First-principles data

DD-RSH-CAM with spin-orbit coupling run on Bi2MgO4 (C2/m, no. 12) finished: theoretical difference between the lowest direct and fundamental band gaps (E_dir − Eg) in DD-RSH-CAM = 0.57 eV
optB86b-vdW run on Sr3Ir (Pnma) finished: ΔEf = -0.19 eV atom⁻¹
DFT (r2SCAN) run on Ba4Pd3 (I-43d, no. 220) finished: theoretical band gap Eg = 0.00 eV
DFT (r2SCAN) run on Ca2P2S6 (P21/c) finished: ΔEf = -1.25 eV atom⁻¹
DFT (r2SCAN) run on Hf3TaN4 (Pm-3m, no. 221) finished: modulus of rigidity = 160 GPa, Young modulus = 406 GPa
DFT-PBEsol run on rock-salt LaS (Fm-3m) finished: ΔEf = -2.24 eV atom⁻¹ [lab value: formation enthalpy -456 kJ/mol (298 K)]
r2SCAN+rVV10 run on Sc10In3Te3 (P-62m) finished: crystal elongation from the Wulff construction = 1, flatness of the Wulff polyhedron = 1.15, Wulff area ratio A_{hkl}/A_total for the dominant form = 42 %, weighted surface energy γ̄ (Wulff shape) = 1.177 J m⁻², formation energy of a 5-nanometer particle = -0.549 eV atom⁻¹, equilibrium morphology sphericity = 0.94
hybrid DFT (HSE06) run on Ca2TiSnO6 (P21/c, no. 14) finished: total magnetic moment per atom = 0.00 μB per atom
DFT (r2SCAN) run on Pt2Sn (Pnma, no. 62) finished: ΔEf = -0.39 eV atom⁻¹
HSEsol run on chalcopyrite CuAlTe2 finished: average volume per atom = 26.8 Å³/atom
DFT (r2SCAN) run on Ba4Si2O (P21/m) finished: density = 4.33 g/cm3, decomposition energy ΔEd (compound minus competing phases) = 111 meV atom⁻¹, cohesive energy per atom = 3.95 eV atom⁻¹, total density of states (TDOS) at EF = 0.19 per eV per atom
DFT (r2SCAN) run on (103) CaMn2F6 surface (P42/mnm, no. 136) finished: surface formation energy = 0.59 J m⁻²
r2SCAN+D4 run on AgAuCl4 (C2/c), (100) surface finished: surface formation energy = 0.10 J m⁻²
DFT (r2SCAN) run on (112) Y2Pt4AlSi3 surface (P-4m2, no. 115) (remark: on (112), S next to Pt and Y, H to Al, Pt and Y) finished: EFS(H2S dissociation, adjacent fragments, r²SCAN) = -1.51 eV
DFT (r2SCAN) run on Y2Al3Si (R-3m), (11-23) surface finished: surface formation energy = 1.34 J m⁻²
r2SCAN+rVV10 run on K3Si(NO3)F6 (P63/mmc) finished: average volume per atom = 13.2 Å³/atom
DFT (r2SCAN) run on SrO2 (I4/mmm, no. 139), helium interstitial defect (He(i)) finished: change in total magnetic moment of the cell on adding one He atom = 0.00 μB
r2SCAN+rVV10 run on geikielite (MgTiO3) finished: total magnetic moment per atom = 0.00 μB per atom
DFT (r2SCAN) run on CaPdIn4 (Cmcm, no. 63) finished: modulus of rigidity = 28 GPa, Young modulus = 72 GPa
r2SCAN+rVV10 run on ScAlB4 (Cmmm, no. 65) finished: density = 3.42 g/cm3, decomposition energy ΔEd (compound minus competing phases) = 6 meV atom⁻¹, cohesive energy per atom = 6.07 eV atom⁻¹, total density of states (TDOS) at EF = 0.14 per eV per atom
r2SCAN+rVV10 run on Pr5PdSb2 (Pnma, no. 62) finished: bulk modulus B0 = 56 GPa
hybrid DFT (HSE06) run on In2HfBr6 (R-3) finished: theoretical minimum direct band gap = 3.53 eV, theoretical band gap in the presence of spin-orbit coupling = 3.30 eV
DFT (r2SCAN) run on Cu6InO8 (Fm-3m, no. 225) finished: maximum on-site magnetic moment = 0.54 μB, Js = 0.05 T, absolute value of the spin polarization at EF = 4 %, energy change from FM to the most stable non-FM ordering = -44 meV per magnetic atom
r2SCAN, without spin-orbit coupling, over all directions run on CsBiSiS4 (P21/c) finished: electron effective mass = 1.51 mₑ